Q: What does LAK on r2SCAN geometries give for an O atom (bonded to 2 In, 1 Ga and 1 Zn; 3.71 Å from the defect) at an O vacancy (charge 0; the missing O was bonded to 3 In and 1 Ga; nearest metals Ga at 1.4 Å, In at 1.8 Å, In at 2.3 Å, In at 2.9 Å and Ga at 3.7 Å) in amorphous In-Ga-Zn oxide (In:Ga:Zn = 3:2:1) (remark: such values missed their lab check; a learned potential made the glass; the structure isn't a minimum in HSE06)?
A: The ¹⁷O quadrupole coupling constant (C_Q) is -2.45 MHz.

Q: What does HSE06 on r2SCAN+rVV10 geometries give for wurtzite AlN with Lu on 16.7% of the cation sites ((0001) film at +1% biaxial strain, one quasi-random Al40Lu8N48 cell, lowest unconstrained path found for polarization reversal in 48 formula units) (remark: not checked against measurements)?
A: The polarisation switching barrier is 68.7 meV per formula unit.

Q: What does DFT-HSE06 give for interstitial H in the near-interface region of a pseudomorphic Al0.25Ga0.75N/GaN(0001) heterostructure (0.1 Å into the Al0.25Ga0.75N from interface 2, the N face, (000-1), of GaN against Al0.25Ga0.75N, bonded to 1 Ga + 1 N at charge +1, bonded to 1 Al + 2 Ga at charge -1) (remark: one site in one model; its depth differs with its charge)?
A: The net spin magnetic moment in charge state +1 is 0.00 μ_B, the nearest-neighbor distance of the H atom, to N, charge state +1 is 1.006 Å and the intrinsic atomic orbital (IAO) partial charge of H in charge state +1 is 0.24 e.

Q: What does DFT-HSE06 give for interstitial C in 4H-SiC (P63mc) (4H polytype, charge 0, spin 1, about Cs symmetry, nucleus: Si with 4 C at 1.78 to 1.88 Å, 2.56 Å from the atom with the most spin) (remark: the isotropic part lacks core polarization)?
A: The ²⁹Si isotropic hyperfine coupling constant is -46.1 MHz and the ²⁹Si anisotropic HFCC A_aniso (A∥ = A_iso + 2A_aniso) is -3.47 MHz.